First-principles data

formula  space group  method  result
(110) chalcopyrite BeSiP2 surface  -  r2SCAN  surface energy σ 1.21 J m-2
ZrNbCu  #129  r2SCAN  incompressibility 136 GPa
Gd3BiO4Br4  #38  r2SCAN+U, at the ground state's structure  predicted Ce³⁺ 5d level position below the host CBM 0.43 eV
La3BiO6  #199  r2SCAN  shear modulus 37 GPa; elastic modulus 99 GPa
tetragonal Heusler Rh2FeSn  -  r2SCAN  cell volume per atom 14.9 Å^3/atom
(210) Eu3InO surface  #221  r2SCAN+rVV10  work function φ 2.74 eV
LiBiSi2O6  #15  DD-r2SCANH with spin-orbit coupling  theoretical electronic band gap 5.97 eV
Ba2As2O7 (barium pyroarsenate)  #2  derived from HSE06, and from the study of self-trapping (r2SCAN, with the carrier's self-interaction removed)  theoretical band gap minus the self-trapped hole level depth 3.33 eV
K2Y2B2P4O16(OH)2  #2  HSE06  theoretical smallest direct band-gap energy Eg,dir 7.55 eV
BaSn3  #194  r2SCAN+rVV10  ρ_calc 6.50 g/cc; formation energy with respect to competing phases 4 meV/atom; cohesive energy (E_coh) 3.70 eV per atom; density of states at the Fermi energy 0.40 per eV per atom
AgCu2SbTe4  #121  r2SCAN  shear modulus 18 GPa; elastic modulus 48 GPa
Mo3Zn2N  P4132  revTPSS  E_form -0.21 eV per atom